Computed values

Within LAK on r²SCAN geometries, an In atom (bonded to 6 O at 2.09 to 2.30 Å) in amorphous In-Zn oxide (In:Zn = 1:2) (defect-free, quenched sample 4) (remark: such values missed their lab check, which had only other elements; a learned potential made the glass) is found to have a quadrupole coupling C_Q of ¹¹⁵In of -153 MHz. Within r²SCAN, an In atom (neighbours O at 2.01, 2.12, 2.12, 2.27 and 2.31 Å; nearest metal Zn at 3.01 Å; 2.61 Å from the defect) at an O vacancy (charge +2; the missing O was bonded to 3 In and 1 Ga; nearest metals Ga at 2.3 Å, In at 2.6 Å, In at 2.6 Å, In at 2.6 Å and Zn at 2.7 Å) in non-crystalline In–Ga–Zn oxide with [In]:[Ga]:[Zn] = 4:1:1 (remark: such values missed their lab check, which had only other elements; a learned potential made the glass; the sign means little, as η is near 1) is found to have a quadrupole coupling C_Q of ¹¹⁵In of -366 MHz and a field-gradient asymmetry η of 0.94. An In atom (with a share of the trapped electrons; neighbours O at 2.10, 2.21, 2.34 and 2.41 Å; nearest metal In at 2.98 Å; 2.09 Å from the defect) at an O vacancy with one H 4.1 Å away (charge -1; as H on metal; the missing O was bonded to 2 Ga and 1 Zn; the metals nearest to the vacant site are In at 2.0 Å, In at 2.1 Å, In at 2.4 Å, Ga at 2.8 Å and Ga at 3.5 Å) in amorphous InGaZnO₄ (a-InGaZnO₄) was studied in LAK on r²SCAN geometries (remark: such values missed their lab check, which had only other elements; a learned potential made the glass; it may ionize in a larger cell; metals trap two of the electrons, and in HSE06 such forms are almost never as stable as charge +1; the sign means little, as η is near 1), where its quadrupole coupling C_Q of ¹¹⁵In equals 396 MHz and its field-gradient asymmetry η equals 0.98. Within LAK on r²SCAN geometries, an In atom (with a share of the trapped electrons; neighbours O at 2.05, 2.14, 2.34 and 2.41 Å; nearest metal Ga at 2.78 Å; 1.84 Å from the defect) at an O vacancy (charge 0; the missing O was bonded to 3 In and 1 Ga; nearest metals Ga at 1.6 Å, In at 1.8 Å, In at 2.6 Å, In at 2.7 Å and Ga at 3.2 Å) in amorphous In-Ga-Zn oxide (In:Ga:Zn = 1:4:1) (remark: such values missed their lab check, which had only other elements; a learned potential made the glass; the sign means little, as η is near 1) is found to have a quadrupole coupling C_Q of ¹¹⁵In of 166 MHz and a field-gradient asymmetry η of 0.90. An In atom (bonded to 5 O; to 6 O without the defect; 2.31 Å from the defect) at an O vacancy (charge 0; the missing O was bonded to 4 In; nearest metals In at 1.7 Å, In at 1.9 Å, In at 2.3 Å, In at 2.4 Å and Ga at 3.5 Å) in amorphous In-Ga oxide (In:Ga = 2:1) was studied in LAK on r²SCAN geometries (remark: such values missed their lab check, which had only other elements; a learned potential made the glass; it may ionize in a larger cell), where its quadrupole coupling C_Q of ¹¹⁵In equals 180 MHz. An In atom (bonded to 5 O at 2.05 to 2.16 Å) in amorphous oxide of In and Ga in the atomic ratio 1:2 (pristine structure from quench run 6) was studied in r²SCAN with semicore states (remark: such values missed their lab check, which had only other elements; a learned potential made the glass), where its quadrupole coupling C_Q of ¹¹⁵In equals 96 MHz. An In atom (bonded to 6 O; to 5 O without the defect; 2.69 Å from the defect) at interstitial H (charge +1; as a hydroxyl; nearest metals Ga at 2.4 Å, Zn at 2.7 Å, In at 2.7 Å, Ga at 2.8 Å and In at 3.2 Å) in amorphous In-Ga-Zn oxide (In:Ga:Zn = 3:2:1) was studied in HSE06 on r²SCAN geometries (remark: such values missed their lab check, which had only other elements; a learned potential made the glass), where its quadrupole coupling C_Q of ¹¹⁵In equals 300 MHz. An In atom (bonded to 4 O and 1 H; to 5 O without the defect; 1.88 Å from the defect) at interstitial H (charge -1; as H on metal; nearest metals Ga at 1.7 Å, In at 1.9 Å, Ga at 2.8 Å, Ga at 3.0 Å and Ga at 3.0 Å) in non-crystalline In–Ga–Zn oxide with [In]:[Ga]:[Zn] = 2:3:1 was studied in HSE06 on r²SCAN geometries (remark: such values missed their lab check, which had only other elements; a learned potential made the glass; usually not the lowest form at this charge), where its quadrupole coupling C_Q of ¹¹⁵In equals 248 MHz. Within HSE06 on r²SCAN geometries, an In atom (bonded to 5 O; to 6 O without the defect; 2.35 Å from the defect) at an O vacancy (charge +2; the missing O was bonded to 2 In and 2 Zn; nearest metals Zn at 2.2 Å, In at 2.3 Å, In at 2.5 Å, Zn at 2.5 Å and In at 3.4 Å) in non-crystalline In–Ga–Zn oxide with [In]:[Ga]:[Zn] = 10:1:1 (remark: such values missed their lab check, which had only other elements; a learned potential made the glass) is found to have a quadrupole coupling C_Q of ¹¹⁵In of 262 MHz. Within r²SCAN, an In atom (bonded to 5 O; 3.63 Å from the defect) at an O vacancy (charge +2; the missing O was bonded to 4 In and 1 Zn; nearest metals In at 2.3 Å, In at 2.3 Å, Zn at 2.4 Å, In at 2.4 Å and In at 2.5 Å) in amorphous In-Zn oxide (In:Zn = 2:1) (remark: such values missed their lab check, which had only other elements; a learned potential made the glass) is found to have a quadrupole coupling C_Q of ¹¹⁵In of 224 MHz and a field-gradient asymmetry η of 0.48. An In atom (bonded to 5 O; 3.36 Å from the defect) at an O vacancy with one H 4.3 Å away (charge -1; as H on metal; the missing O was bonded to 1 In and 2 Ga; the metals nearest to the vacant site are Ga at 1.6 Å, Ga at 1.7 Å, In at 1.8 Å, Ga at 2.7 Å and Ga at 4.2 Å) in amorphous In-Ga oxide (In:Ga = 1:1) was studied in r²SCAN (remark: such values missed their lab check, which had only other elements; a learned potential made the glass; metals trap two of the electrons, and in HSE06 such forms are almost never as stable as charge +1), where its quadrupole coupling C_Q of ¹¹⁵In equals -223 MHz and its field-gradient asymmetry η equals 0.81. Within r²SCAN, an In atom (with a share of the trapped electrons; neighbours O at 2.09, 2.19, 2.27 and 2.56 Å; nearest metal In at 3.20 Å; 1.71 Å from the defect) at an O vacancy with one H 3.4 Å away (charge -1; as H on metal; the missing O was bonded to 3 In and 1 Zn; the metals nearest to the vacant site are In at 1.7 Å, In at 2.0 Å, In at 2.4 Å, In at 2.5 Å and Zn at 3.7 Å) in amorphous oxide of In and Zn in the atomic ratio 5:1 (remark: such values missed their lab check, which had only other elements; a learned potential made the glass; the structure isn't a minimum in HSE06; it may ionize in a larger cell; metals trap two of the electrons, and in HSE06 such forms are almost never as stable as charge +1) is found to have a quadrupole coupling C_Q of ¹¹⁵In of -257 MHz and a field-gradient asymmetry η of 0.88. Within r²SCAN, an In atom (bonded to 6 O; to 5 O without the defect; 3.62 Å from the defect) at an O vacancy with one H 3.2 Å away (charge -1; as H on metal; the missing O was bonded to 4 In; the metals nearest to the vacant site are In at 1.8 Å, In at 1.8 Å, In at 2.4 Å, In at 3.8 Å and In at 3.8 Å) in amorphous oxide of In and Ga in the atomic ratio 3:1 (remark: such values missed their lab check, which had only other elements; a learned potential made the glass; metals trap two of the electrons, and in HSE06 such forms are almost never as stable as charge +1) is found to have a quadrupole coupling C_Q of ¹¹⁵In of 121 MHz and a field-gradient asymmetry η of 0.56. An In atom (bonded to 5 O and 2 H; to 6 O without the defect; 2.02 Å from the defect) at an O vacancy holding two H (charge 0; as two H on metals; the missing O was bonded to 4 In; nearest metals In at 2.0 Å, In at 2.2 Å, In at 2.3 Å, In at 2.4 Å and In at 3.3 Å) in amorphous In₂O₃ (a-In₂O₃) was studied in HSE06 on r²SCAN geometries (remark: such values missed their lab check, which had only other elements; a learned potential made the glass), where its quadrupole coupling C_Q of ¹¹⁵In equals -101 MHz. An In atom (bonded to 5 O at 2.08 to 2.23 Å) in amorphous In-Ga-Zn oxide (In:Ga:Zn = 3:1:1) (defect-free, quenched sample 7) was studied in LAK on r²SCAN geometries (remark: such values missed their lab check, which had only other elements; a learned potential made the glass; the sign means little, as η is near 1), where its quadrupole coupling C_Q of ¹¹⁵In equals 149 MHz. An In atom (bonded to 6 O; 3.66 Å from the defect) at interstitial H (charge +1; as a hydroxyl; nearest metals Ga at 2.3 Å, In at 2.6 Å, Ga at 2.8 Å, Ga at 2.8 Å and Ga at 2.9 Å) in non-crystalline In–Ga–Zn oxide with [In]:[Ga]:[Zn] = 1:2:1 was studied in HSE06 on r²SCAN geometries (remark: such values missed their lab check, which had only other elements; a learned potential made the glass), where its quadrupole coupling C_Q of ¹¹⁵In equals 132 MHz. Within LAK on r²SCAN geometries, an In atom (bonded to 5 O at 2.11 to 2.20 Å) in amorphous oxide of In and Zn in the atomic ratio 1:3 (pristine structure from quench run 6) (remark: such values missed their lab check, which had only other elements; a learned potential made the glass) is found to have a quadrupole coupling C_Q of ¹¹⁵In of 167 MHz. An In atom (with a share of the trapped electrons; neighbours O at 2.14, 2.17, 2.21 and 2.22 Å; nearest metal Ga at 2.75 Å; 3.59 Å from the defect) at an O vacancy holding one H (charge -1; as H on metal; the missing O was bonded to 1 In and 2 Ga; nearest metals In at 1.9 Å, Ga at 2.0 Å, Ga at 2.8 Å, Ga at 3.5 Å and Ga at 3.6 Å) in amorphous oxide of In and Ga in the atomic ratio 1:5 was studied in HSE06 on r²SCAN geometries (remark: such values missed their lab check, which had only other elements; a learned potential made the glass; it may ionize in a larger cell; metals trap two of the electrons, and in HSE06 such forms are almost never as stable as charge +1), where its quadrupole coupling C_Q of ¹¹⁵In equals -325 MHz and its field-gradient asymmetry η equals 0.79. Within r²SCAN, an In atom (bonded to 5 O; 3.90 Å from the defect) at interstitial H (charge +1; as a hydroxyl; nearest metals Ga at 2.5 Å, In at 2.5 Å, Ga at 2.8 Å, Zn at 2.9 Å and In at 2.9 Å) in amorphous In-Ga-Zn oxide (In:Ga:Zn = 2:1:3) (remark: such values missed their lab check, which had only other elements; a learned potential made the glass) is found to have a quadrupole coupling C_Q of ¹¹⁵In of -153 MHz and a field-gradient asymmetry η of 0.87.